{"compound": "NbSnTeS2Se", "space_group": "Cm", "method": "PET-OMat-S (machine-learned potential)", "remark": "doubtful: it includes the strain energy of another functional's geometry", "ΔE_mix vs. Pm NbSnS3Se and Pm NbSnTe3Se [meV per atom]": 15.70}